Simulation summary

formula & method & remark & calculated band gap E$_{g}$ of the bottom layer [eV] & calculated band gap E$_{g}$ of the top layer [eV] \\
\hline
monolayer ZrSeS stacked on monolayer MoSTe & HSE06 with r2SCAN's spin-orbit shift & unreliable, as it has next to no gap & 1.49 & 1.38 \\